{"formula": "Mg6Bi2N", "sg": "Fm-3m", "xc": "r²SCAN", "volume [Å³/atom]": 20.3}
{"formula": "Sn₃S₄Se₂", "sg": "R3, rhombohedral", "case": "2D sheet, 1 layer", "xc": "rVV10", "remark": "doubtful", "ionisation energy [eV]": 6.41}
{"formula": "ZrMoTe₄", "sg": "Cm, monoclinic", "case": "2D sheet, 1 layer", "xc": "rev-vdW-DF2", "work function φ [eV]": 5.20}
{"formula": "PdNi₅", "sg": "P-62m, hexagonal", "case": "(10-10) surface, 7.5 Å film", "xc": "LDA", "total magnetic moment per atom [μ_B/atom]": 0.67}
{"formula": "Sc₅SnTe₅", "sg": "C2/m, monoclinic", "case": "(100) surface, 6.1 Å film", "xc": "SOGGA", "remark": "doubtful: it includes the strain energy of another functional's geometry", "surface energy [J/m^2]": 1.19}
{"formula": "Cu₅Zn₆", "sg": "Immm, orthorhombic", "xc": "HSE12s", "density of electronic states g(E) within roughly 0.4 eV on either side of the Fermi level [states/eV per atom]": 0.240}
{"formula": "TlHfSe₂Cl", "sg": "P2₁/m, monoclinic", "case": "(001) surface, 8.5 Å film", "xc": "HSE06", "calculated minimum direct band gap [eV]": 1.993}
{"formula": "Au₁₂AgIn₃", "sg": "Amm2, orthorhombic", "xc": "r²SCAN", "density of electronic states g(E) within roughly 0.4 eV on either side of the Fermi level [states/eV per atom]": 0.287}
{"formula": "Y₂Se₃S", "sg": "P1, triclinic", "xc": "GGA-PBEsol", "bulk modulus [GPa]": 67}
{"formula": "BaLa₂Se₃", "sg": "P-3m1, trigonal", "case": "substitutional tellurium impurity at the selenium site (next to 3 Ba and 3 La), 1 in 12", "xc": "r²SCAN", "density of electronic states g(E) within roughly 0.4 eV on either side of the Fermi level [states/eV per atom]": 0.456}
{"formula": "CdAlSbS", "sg": "R3m", "case": "(11-20) surface, 4.3 Å film", "xc": "HSE06", "calculated E_g [eV]": 2.87}
{"formula": "Sr2InAuN2", "sg": "P4mm", "xc": "GGA-PBEsol", "density of electronic states g(E) within roughly 0.4 eV on either side of the Fermi level [states/eV per atom]": 0.698, "energy of mixing ΔE_mix (reference states: SrInN and SrAuN, both in space group P4/nmm) [meV atom⁻¹]": -59.14}
{"formula": "NiAgAl₃", "sg": "R3m, rhombohedral", "case": "neutral nickel-on-aluminum antisite defect (next to 3 Ni), 35-atom cell", "xc": "HSE06", "density of electronic states g(E) within roughly 0.4 eV on either side of the Fermi level [states/eV per atom]": 0.367}
{"formula": "Ni2HfGe2", "sg": "P4/nmm", "case": "(100) surface, 7.5 Å film", "xc": "GGA-PBEsol", "calculated E_g [eV]": 0.00}
{"formula": "La₂Zr₂O₇ pyrochlore", "case": "substitutional manganese impurity at the zirconium site, 1 in 8", "xc": "LDA", "net μ_spin per cell [μB]": 3, "maximum site-projected spin moment [μB]": 2.978}
{"formula": "Hg₅S₂Se₂Te", "sg": "I-4m2, tetragonal", "xc": "vdW-DF3-opt2", "remark": "doubtful: it includes the strain energy of another functional's geometry", "E_form [eV atom⁻¹]": -0.13}
{"formula": "TbNiBC", "sg": "P4/nmm, tetragonal", "case": "substitutional palladium impurity at the nickel site, 1 in 8", "xc": "HSE06", "density of electronic states g(E) within roughly 0.4 eV on either side of the Fermi level [states/eV per atom]": 0.159, "degree of spin polarisation around E_F [%]": 9.84, "net μ_spin per cell [μB]": 48.35, "maximum site-projected spin moment [μB]": 5.951}
{"formula": "RbLiGeF₆", "sg": "P312, trigonal", "case": "(11-20) surface, 10.4 Å film", "xc": "LDA", "surface energy [J/m^2]": 0.83}
{"formula": "TiW₈", "sg": "I4/mmm, tetragonal", "xc": "vdW-DF2", "density of electronic states g(E) within roughly 0.2 eV on either side of the Fermi level [states/eV per atom]": 0.379}
{"formula": "YbNi₄P₂", "sg": "P4₂/mnm, tetragonal", "case": "neutral phosphorus vacancy, 28-atom cell", "xc": "HSE06", "density of electronic states g(E) within roughly 0.4 eV on either side of the Fermi level [states/eV per atom]": 0.497}
{"formula": "MgIn₈", "sg": "I4/mmm, tetragonal", "xc": "GGA-PBEsol", "volume [Å³/atom]": 24.9}
{"formula": "ZrCo₂Ni₄", "sg": "I4/mmm, tetragonal", "case": "(101) surface, 7.3 Å film", "xc": "BEEF-vdW", "remark": "doubtful: it includes the strain energy of another functional's geometry", "surface energy [J/m^2]": 2.18}
{"formula": "Pt₈PdAl₂", "sg": "C2/m, monoclinic", "xc": "r2SCAN+SOC", "remark": "doubtful: it includes the strain energy of another functional's geometry", "E_form [eV atom⁻¹]": -0.48}
{"formula": "InAl₃N₂P₂", "sg": "P3m1, trigonal", "case": "(11-20) surface, 5.3 Å film", "xc": "HSEsol", "ionisation energy [eV]": 5.64}